Calculated properties

With HSE06+D3(BJ), we obtain for Hf2SnS2Se4 (P3m1) (-1.5% biaxial strain in the (0001) plane) a theoretical band-gap energy of 0.70 eV.